Computed values

r²SCAN+rVV10 predicts that the reaction Si-H + HCl → Si-Cl + H2 of one molecule with one Si-H bond in Si52N56H16 model of Si-rich a-SiN:H with 13% hydrogen content (at one 1.48 Å bond picked as typical, with the attacked Si bonded to 1 H, 2 N and 1 Si, and the leaving H to 1 Si, at the transition state) (remark: the glass is a bond-switching model; the highest of 2 saddles; a higher saddle may lie on the way) has a ν_imag (rest of the glass frozen) of 111 cm-1, a d(Si–H) between the attacked and leaving atoms of 2.47 Å, a distance of the molecule's chlorine atom from the attacked silicon atom of 3.15 Å, a r(Cl_mol···H_transferred) of 2.37 Å and a separation between the leaving and transferred hydrogen atoms of 0.76 Å.